Calculated properties

r2SCAN meta-GGA run on BaSr5Zn6 (space group Cmmm) finished: average volume per atom = 30.1 Å^3/atom